DFT results

Formula; Symmetry; Case; Functional; Hole effective mass (harmonic mean over directions) [mₑ]
Ga3N2P; R32, rhombohedral; on the lattice of Ga3N2As; rVV10; 1.940